Calculated properties

cubic NaBaSrO6At (F-43m)
functional: HSE
remark: doubtful: the cell and its end members may not have kept one structure
energy of mixing from NaBa2O6At and NaSr2O6At in the Fm-3m structure: 4.625 meV/atom